{"formula": "amorphous oxide with a metal composition of In:Ga:Zn = 3:2:1", "case": "O atom (neighbours Zn at 1.98 Å (which has 4 O), In at 2.11 Å (6 O), In at 2.12 Å (5 O), Zn at 2.21 Å (5 O)), pristine, quenched model 6, 1 eV broadening, energies calibrated against the measured ZnO peak", "xc": "r²SCAN with half a core hole", "remark": "not checked against measurements; a learned potential made the glass", "X-ray absorption cross-section σ at O K-edge peak 1 of 4 [Mb]": 0.84, "maximum cross-section σ_max of O K-edge absorption peak 2 of 4 [Mb]": 0.94, "O K-edge XAS peak height (absolute cross section, 3rd of 4 peaks) [Mb]": 0.68, "peak absorption cross section σ_peak at the oxygen K edge (4th peak out of 4) [Mb]": 0.63}
{"formula": "amorphous In-Ga-O with In:Ga = 1:2", "case": "O atom (neighbours Ga at 1.89 Å (which has 5 O), In at 2.11 Å (5 O), In at 2.14 Å (5 O), In at 2.36 Å (6 O)), pristine, quenched model 4, 1 eV broadening, energies calibrated against the measured ZnO peak", "xc": "r²SCAN with a full core hole", "remark": "not checked against measurements; a learned potential made the glass", "X-ray absorption cross-section σ at O K-edge peak 1 of 3 [Mb]": 0.94, "maximum cross-section σ_max of O K-edge absorption peak 2 of 3 [Mb]": 0.83, "O K-edge XAS peak height (absolute cross section, 3rd of 3 peaks) [Mb]": 0.42}
{"formula": "amorphous Ga-Zn oxide (Ga:Zn = 1:1)", "case": "O atom (neighbours Ga at 1.84 Å (which has 4 O), Ga at 1.86 Å (4 O), Zn at 1.98 Å (4 O)), defect-free, quenched sample 7, 1 eV broadening, energy scale calibrated to ZnO's measured peak", "xc": "r²SCAN with a full core hole", "remark": "not checked against measurements; a learned potential made the glass", "X-ray absorption cross-section σ at O K-edge peak 1 of 2 [Mb]": 1.14, "maximum cross-section σ_max of O K-edge absorption peak 2 of 2 [Mb]": 1.27}
{"formula": "a-InGaZnO4 obtained at a quenching rate of 270 K ps⁻¹", "case": "O atom (neighbours Zn at 1.96 Å (which has 4 O), Zn at 2.02 Å (4 O), Zn at 2.06 Å (4 O), In at 2.22 Å (5 O)), pristine, quenched model 6, 1 eV broadening, energies calibrated against the measured ZnO peak", "xc": "r²SCAN with a full core hole", "remark": "not checked against measurements; a learned potential made the glass", "X-ray absorption cross-section σ at O K-edge peak 1 of 3 [Mb]": 1.23, "maximum cross-section σ_max of O K-edge absorption peak 2 of 3 [Mb]": 0.64, "O K-edge XAS peak height (absolute cross section, 3rd of 3 peaks) [Mb]": 0.43}
{"formula": "amorphous Ga-Zn-O with Ga:Zn = 1:5", "case": "O atom (neighbours Zn at 1.92 Å (which has 4 O), Zn at 1.96 Å (4 O), Zn at 1.96 Å (4 O), Zn at 2.00 Å (4 O)), pristine, quenched model 7, 1 eV broadening, energies calibrated against the measured ZnO peak", "xc": "r²SCAN with half a core hole", "remark": "not checked against measurements; a learned potential made the glass", "X-ray absorption cross-section σ at O K-edge peak 1 of 4 [Mb]": 0.85, "maximum cross-section σ_max of O K-edge absorption peak 2 of 4 [Mb]": 1.29, "O K-edge XAS peak height (absolute cross section, 3rd of 4 peaks) [Mb]": 0.60, "peak absorption cross section σ_peak at the oxygen K edge (4th peak out of 4) [Mb]": 0.55}
{"formula": "am-In2O3", "case": "O atom (neighbours In at 2.13 Å (which has 5 O), In at 2.14 Å (6 O), In at 2.26 Å (5 O)), pristine, quenched model 5, 1 eV broadening, energies calibrated against the measured ZnO peak", "xc": "r²SCAN with half a core hole", "remark": "not checked against measurements; a learned potential made the glass", "X-ray absorption cross-section σ at O K-edge peak 1 of 4 [Mb]": 0.96, "maximum cross-section σ_max of O K-edge absorption peak 2 of 4 [Mb]": 0.99, "O K-edge XAS peak height (absolute cross section, 3rd of 4 peaks) [Mb]": 0.73, "peak absorption cross section σ_peak at the oxygen K edge (4th peak out of 4) [Mb]": 0.45}
{"formula": "amorphous In-Zn-O with In:Zn = 1:2", "case": "O atom (neighbours Zn at 1.93 Å (which has 4 O), Zn at 1.97 Å (4 O), Zn at 1.97 Å (4 O), In at 2.20 Å (5 O); 2.74 Å from the defect) at an O vacancy (charge 0; the missing O was bonded to 2 In and 2 Zn; nearest metals Zn at 1.7 Å, In at 2.1 Å, In at 2.1 Å, Zn at 2.7 Å and Zn at 3.3 Å), spectrum broadened by 1 eV, photon energies calibrated using the experimental ZnO peak", "xc": "r²SCAN with a full core hole", "remark": "not checked against measurements; a learned potential made the glass; it may ionize in a larger cell", "X-ray absorption cross-section σ at O K-edge peak 1 of 4 [Mb]": 0.85, "maximum cross-section σ_max of O K-edge absorption peak 2 of 4 [Mb]": 0.85, "O K-edge XAS peak height (absolute cross section, 3rd of 4 peaks) [Mb]": 0.39, "peak absorption cross section σ_peak at the oxygen K edge (4th peak out of 4) [Mb]": 0.40}
{"formula": "amorphous In-Zn-O with In:Zn = 1:5", "case": "O atom (neighbours Zn at 1.91 Å (which has 4 O), Zn at 1.97 Å (4 O), Zn at 2.02 Å (4 O), In at 2.25 Å (6 O)), pristine, quenched model 1, 1 eV broadening, energies calibrated against the measured ZnO peak", "xc": "r²SCAN with a full core hole", "remark": "not checked against measurements; a learned potential made the glass", "X-ray absorption cross-section σ at O K-edge peak 1 of 2 [Mb]": 1.10, "maximum cross-section σ_max of O K-edge absorption peak 2 of 2 [Mb]": 0.59}
{"formula": "amorphous oxide with a metal composition of In:Ga:Zn = 2:3:1", "case": "O atom (neighbours Ga at 1.82 Å (which has 4 O), Ga at 1.83 Å (4 O), In at 2.32 Å (6 O)), pristine, quenched model 5, 1 eV broadening, energies calibrated against the measured ZnO peak", "xc": "LAK with a full core hole on r²SCAN geometries", "remark": "not checked against measurements; a learned potential made the glass", "X-ray absorption cross-section σ at O K-edge peak 1 of 3 [Mb]": 1.09, "maximum cross-section σ_max of O K-edge absorption peak 2 of 3 [Mb]": 0.96, "O K-edge XAS peak height (absolute cross section, 3rd of 3 peaks) [Mb]": 0.89}
{"formula": "amorphous oxide with a metal composition of In:Ga:Zn = 10:1:1", "case": "O atom (neighbours In at 2.05 Å (which has 4 O), Zn at 2.08 Å (5 O), In at 2.20 Å (6 O), In at 2.26 Å (6 O); 1.77 Å from the defect) at an O vacancy (charge +2; the missing O was bonded to 4 In; nearest metals In at 2.0 Å, In at 2.2 Å, In at 2.3 Å, In at 2.3 Å and Ga at 3.4 Å), spectrum broadened by 1 eV, photon energies calibrated using the experimental ZnO peak", "xc": "LAK with a full core hole on r²SCAN geometries", "remark": "not checked against measurements; a learned potential made the glass", "X-ray absorption cross-section σ at O K-edge peak 1 of 3 [Mb]": 0.88, "maximum cross-section σ_max of O K-edge absorption peak 2 of 3 [Mb]": 0.85, "O K-edge XAS peak height (absolute cross section, 3rd of 3 peaks) [Mb]": 0.36}
{"formula": "amorphous In-Ga-Zn oxide (In:Ga:Zn = 3:1:1)", "case": "O atom (neighbours In at 2.00 Å (which has 5 O), In at 2.02 Å (5 O), In at 2.07 Å (6 O)), defect-free, quenched sample 7, 1 eV broadening, energy scale calibrated to ZnO's measured peak", "xc": "r²SCAN with half a core hole", "remark": "not checked against measurements; a learned potential made the glass", "X-ray absorption cross-section σ at O K-edge peak 1 of 2 [Mb]": 0.90, "maximum cross-section σ_max of O K-edge absorption peak 2 of 2 [Mb]": 1.00}
{"formula": "amorphous Ga-Zn-O with Ga:Zn = 2:1", "case": "O atom (neighbours Ga at 1.81 Å (which has 4 O), Ga at 1.91 Å (5 O), Zn at 1.99 Å (4 O)), pristine, quenched model 4, 1 eV broadening, energies calibrated against the measured ZnO peak", "xc": "r²SCAN with half a core hole", "remark": "not checked against measurements; a learned potential made the glass", "X-ray absorption cross-section σ at O K-edge peak 1 of 4 [Mb]": 1.17, "maximum cross-section σ_max of O K-edge absorption peak 2 of 4 [Mb]": 0.97, "O K-edge XAS peak height (absolute cross section, 3rd of 4 peaks) [Mb]": 0.75, "peak absorption cross section σ_peak at the oxygen K edge (4th peak out of 4) [Mb]": 0.76}